Re (P63/mmc), free-standing 1 nm diameter [0001] nanowire, 24 atoms/cell
functional: PBEsol on rescaled r2SCAN geometries
remark: not checked against measurements
excess energy over the bulk crystal (0 K): 1.293 eV/atom
excess energy per nominal surface area (0 K): 3.56 J/m²

zinc-blende InP (F-43m), N on P's site next to interstitial H, charge +1, C3v symmetry, local vibrational mode: the highest of 4, mainly a stretch of N-H
functional: HSE06 at r2SCAN's lattice
harmonic wavenumber (64-site cell, one k-point): 3415 cm-1

acidic Ti–N hydrolysis of Ti(OH)3-NHTi(OH)3 (oxidized Ti nitride surface cluster) with H3O⁺(aq), explicit solvation by 3 extra waters, 1 molar etchant, hydrolytic mechanism
functional: ωB97M-V/SMD//B3LYP-D4
remark: this method missed its lab check; rough, as its top isn't a saddle; the metal has fewer neighbors than in many solids, so may react far more easily than its film; the metal may hold too few waters; ωB97M-V's barriers on metals are below measured ones; forms with a further bridge, which can be much lower, were left out
Gibbs energy barrier at 25 °C (largest rise from the reactants or any minimum reached first): 30.2 kJ/mol
log10 of the Eyring rate per bond in s⁻¹ (25 °C, 1 mol/L of etchant): 7.5

TiAl (P4/mmm), L1₀ structure, shear on the (001) plane in the [100] direction, all other stress components relaxed
functional: PBEsol
remark: past the first instability in r2SCAN
true shear stress (at 21% shear strain): 16.4 GPa
true shear stress (at 21.9% shear strain): 16.3 GPa
true shear stress (at 22.8% shear strain): 15.8 GPa

amorphous gallium-zinc oxide (1:5 Ga:Zn), O atom (bonded to 4 Zn; 2.20 Å from the defect) at interstitial H (charge +1; as a hydroxyl; nearest metals Zn at 2.3 Å, Zn at 2.5 Å, Zn at 2.5 Å, Zn at 2.6 Å and Zn at 2.7 Å)
functional: LAK on r2SCAN geometries
remark: such values missed their lab check; a learned potential made the glass
quadrupole coupling C_Q of ¹⁷O: -1.56 MHz

zircon-type HfSiO4, complex formed by a B dopant on a Si site and an Y dopant on a Hf site, charge 0, Cs symmetry, local vibrational mode: the 3rd highest of 3, in a phonon gap
functional: PBEsol at r2SCAN's lattice
remark: its lab check passed, but had no case like this
harmonic wavenumber: 759 cm-1

gaseous Ti(MeCp)H3, name: trihydrido(methylcyclopentadienyl)titanium
functional: binary-encounter-Bethe (BEB) theory on G0W0 levels//ωB97X-D3(BJ)
remark: not checked against measurements
peak total electron-impact ionization cross section: 19.8 Å²
electron energy at the peak of the ionization cross section: 72 eV

a single Re adatom on bare GaN(10-10)
functional: transition-state theory on rev-vdW-DF2 with r2SCAN+rVV10's prefactor
remark: the same calculation in r2SCAN+rVV10 missed its lab check on barriers; the adatom is metastable, as it's lower once it enters or rearranges the surface; assumes that the spin changes freely along the path
rate per path of hopping in the second easiest direction (25 °C): 1.4e-31 s⁻¹
rate per path of hopping in the second easiest direction (100 °C): 1.3e-22 s⁻¹
rate per path of hopping in the second easiest direction (250 °C): 2e-12 s⁻¹
rate per path of hopping in the second easiest direction (400 °C): 9.2e-07 s⁻¹

Rh (Fm-3m), Cl substitutional, 108 atoms in the defect-free supercell
functional: r²SCAN
remark: not checked against measurements
site preference energy (by which it's more stable than interstitial Cl, with any replaced atom going to the bulk): 2.55 eV

hydroxylated anatase TiO2(001), with 4.7 terminal OH per nm², recoil ejection of O from the surface, O atom 1.62 Å below the topmost atom, with 2 O-Ti bonds to the surface, 10.4 eV recoil along the outward surface normal, 1.28 nm² cell, 0 K, single trajectory
functional: r2SCAN molecular dynamics
magnetic moment within the O's atomic spheres (at 4.92 fs): 0.00 μB
magnetic moment within the O's atomic spheres (at 10.56 fs): 0.00 μB
magnetic moment within the O's atomic spheres (at 16.55 fs): 0.74 μB
magnetic moment within the O's atomic spheres (at 25.43 fs): 0.92 μB
magnetic moment within the O's atomic spheres (at 37.43 fs): 1.23 μB
magnetic moment within the O's atomic spheres (at 52.43 fs): 1.32 μB

HfZrO4 (Pc), complex formed by a Sc dopant on a Hf site and a Ti dopant on a Hf site, polar orthorhombic phase, Hf and Zr in alternate (001) planes, charge 0, spin 1/2, about C1 symmetry, nucleus: Sc with 7 O at 2.10 to 2.32 Å, part of the defect, 2.16 Å from the atom with the most spin
functional: r2SCAN on HSE06 geometries
remark: a lower, rearranged state exists
net spin on the atom (in its Voronoi cell): -0.011 electrons

monoclinic HfO2 (P21/c), complex formed by a Zr dopant on a Hf site and the N interstitial, charge +2, spin 1/2, about C1 symmetry, nucleus: Hf with 7 O at 2.02 to 2.24 Å and 1 N at 2.59 Å, 2.59 Å from the atom with the most spin
functional: PBEsol on HSE06 geometries
remark: the isotropic part lacks core polarization
isotropic ¹⁷⁷Hf hyperfine coupling a: 15.6 MHz
axial ¹⁷⁷Hf hyperfine coupling b (A∥ = a + 2b): 1.00 MHz